- monoclinic HfO2 (P21/c), (Nb_{Hf}–V_{O}) defect complex, O site surrounded by 4 Hf atoms averaging 2.20 Å away, m_tot(q = +1) = 0 μB, m_tot(q = 0) = 1 μB: DD-r2SCAN ΔQ in the one-dimensional configuration coordinate diagram (+1/0) 1.83 amu^½ Å, peak atomic displacement for the +1/0 charge-state pair 0.11 Å